Computed values

Q: What does PBEsol give for Ir2PtNiSi4 (space group Pm) (+2.4% biaxial strain in the (100) plane, other dimensions held)?
A: The density of electronic states g(E) within roughly 0.2 eV on either side of the Fermi level is 0.177 states/eV per atom, the strain energy is 21.68 meV/atom and the ⟨σ$_{∥}$⟩ (tension positive) is 9.890 GPa.

Task: estimate the SCAN result for Nb$_{2}$Zr$_{2}$TiN$_{5}$ (space group R$\bar{3}$m, No. 166) (remark: doubtful: the k-mesh, or the interpolation on it, may be too coarse).
Answer: density of electronic states g(E) within roughly 0.2 eV on either side of the Fermi level 0.350 states/eV per atom